* ErFe2Si2 [I4/mmm], (001) surface: r²SCAN work function φ 2.68 eV
* NbTi$_2$O$_6$ [P4$_2$/mnm], (110) facet: r²SCAN work function φ 4.70 eV
* Al$_5$Ni$_2$Ca [Immm], (011) facet, non-spin-polarized: r²SCAN work function φ 3.57 eV
* OsTa$_5$ [C2/m], (201) facet: r²SCAN work function φ 4.13 eV